First-principles data

compound, symmetry, theory, "calculated DD-RSH-CAM direct–fundamental gap difference Eg,dir − Eg [eV]"
tetragonal InMg2AgTe4, I-42m, DD-RSH-CAM with spin-orbit coupling, 0.00